Calculated properties

hybrid DFT (HSE06) gives substitutional Mn on the Ti site in tetragonal Ba2Ti2O5 in P4/mmm (substitution level 1/8) an average DOS within approximately ±0.4 eV of the Fermi level of 0.078 states/eV per atom, an electron spin polarization in an energy window around EF of -3.62 %, a total spin magnetic moment of the cell of 1.001 Bohr magnetons and a largest on-site spin moment of 4.285 Bohr magnetons. hybrid DFT (HSE06) gives tetragonal Ca2InGa3Al4 in P-4m2 an average DOS within approximately ±0.4 eV of the Fermi level of 0.228 states/eV per atom. HSE12s predicts that As substituting for Si (next to 1 Ge, 4 Si and 5 W) in W3GeSi5 in Fmm2 (1 in 15) has an average DOS within approximately ±0.4 eV of the Fermi level of 0.126 states/eV per atom. r2SCAN+D3(BJ)-ATM gives substitutional As on the O site (2-fold site) in trigonal Ba5V5O14 in P-3m1 (substitution level 1/14) (remark: doubtful: the run may have ended in a false, metastable or unconverged electronic or spin state) an average DOS within approximately ±0.4 eV of the Fermi level of 0.228 states/eV per atom and an electron spin polarization in an energy window around EF of 97.39 %. DFT-LDA predicts that substitutional Mo on the Bi site (site 2 of 3) in monoclinic Sc3Bi2Se in C2/m (substitution level 1/12) has an average DOS within approximately ±0.4 eV of the Fermi level of 0.374 states/eV per atom. hybrid DFT (HSE06) gives substitutional Se on the B site in orthorhombic TiB in Pnma (substitution level 1/16) an average DOS within approximately ±0.4 eV of the Fermi level of 0.342 states/eV per atom. DFT (r2SCAN) predicts that a neutral Zn vacancy defect (4-fold site) in tetragonal Sr2Pt4Zn3Al in P-4m2 (simulation box of 40 atoms) has an average DOS within approximately ±0.4 eV of the Fermi level of 0.317 states/eV per atom. HISS gives tetragonal Sc2Ni4GaGe3 in P-4m2 an average DOS within approximately ±0.4 eV of the Fermi level of 0.418 states/eV per atom.